Computed values

GGA-PBE run on ZrMg4SiO8 (C2/m, No. 12) finished: bulk modulus = 143 GPa
GGA-PBEsol run on Mg2GeSiN4 (Pc, No. 7) finished: bulk modulus = 166 GPa